Simulation summary

1. TaCo2Al5 [P2/m]: EAM (force field) average volume per atom 15.1 A^3/atom
2. Mg3Y3CuSi2 [P-62m]: PBEsol average volume per atom 20.6 A^3/atom